Calculated properties

LDA run on MoS2Se2W in No. 187 (remark: doubtful: it includes the strain energy of another functional's geometry) finished: formation energy = -0.8 eV per atom
PET-OMat-S (machine-learned potential) run on MoPtSi in No. 216 finished: formation energy = 0.1 eV per atom
LDA run on CuNiPdSn in No. 31 finished: formation energy = -0.2 eV per atom
PBEsol run on FeNi in No. 187 finished: formation energy = 0.0 eV per atom